We ran r2SCAN on AlHfTaO6 [P42nm] (on the lattice of AlGeTaO6) and found that its average electron effective mass is 1.04 m_e.
When CaIn2Te4 [I422] (-1.5% biaxial strain in the (001) plane) is calculated with PBEsol, the average electron effective mass is 0.20 m_e.